Simulation summary

Within MACE-MPA-0 (machine-learned potential), InGa4As2P3 in R3m is found to have a Voigt–Reuss–Hill shear modulus of 36.61 GPa, an E_Hill of 93.57 GPa, an elastic stiffness coefficient c11 of 125.2 GPa, an elastic stiffness coefficient c12 of 45.67 GPa, an elastic stiffness coefficient c13 of 39.16 GPa and an elastic stiffness coefficient c33 of 133.9 GPa.

Within PET-MAD-S 1.6 (machine-learned potential), NaLi5TePo2 in Imm2, #44 is found to have a Voigt–Reuss–Hill shear modulus of 14.30 GPa, an E_Hill of 35.69 GPa, a maximum zone-centre vibrational frequency of the computational cell of 338.0 cm^-1, a ΔH_mix relative to Na6TePo2 (Immm) and Li6TePo2 (Immm) of 16.77 meV atom⁻¹, a Poisson's ratio (Voigt–Reuss–Hill average) of 0.248 and a longitudinal sound velocity v_l (polycrystalline) of 3.151 km/s.